| Formula | Symmetry | Functional | Result |
|---|---|---|---|
| hexagonal CrPt | P63/mmc | r2SCAN | formation energy from the elements -0.25 eV per atom |
| monoclinic Na4BiO4Cl | C2/m | HSE06+D3 | net magnetization 0.00 Bohr magnetons per atom |
| tetragonal NdMnCuGe2 | P42/mmc | r2SCAN | formation energy from the elements -0.59 eV per atom |
| As2SeS2 | P21/c | r2SCAN+rVV10 | ρ 4.00 g/cm3; cohesion energy 3.17 eV per atom |